DFT results

[PBEsol] Ti diffusion along the coincidence interface of Ru(0001) with Ti-terminated TiN(111), matched at 16:13 surface cells, rotated by 13.9°, TiN strained by 0.3% and 0.3% (remark: the same calculation in r2SCAN missed its lab check; an idealized interface): segregation energy from its most stable site in bulk Ru (negative if bound) = -0.20 eV